Crystal, Symmetry, Functional, V/N [Å³ per atom]
CuZn2AlS4, I-42m, hybrid DFT (HSE06), 19.3
AgScTe2, P6_3mc, hybrid DFT (HSE06), 29.3
GaSnSe, P-3m1, rev-vdW-DF2, 26.5
Na3Li2Cu3Ti4O12, C2/m, r2SCAN+U, 10.8